Compound; Case; Method; Remark; Decadic logarithm of the reactive sticking coefficient at 300 °C in the absence of blocking by the layer
the reaction CH3CH(CH3)OH* → CH3CH(CH3)O* + H* on Ru(0001) precovered with 1.3 cod per nm²; 1.59 nm² cell, cod: 1,5-cyclooctadiene; harmonic transition-state theory on rev-vdW-DF2; "this method missed its lab check on clean surfaces' barriers; any barrier to entering the layer is left out; may be too fast, as any rise to the separated fragments isn't counted"; -0.4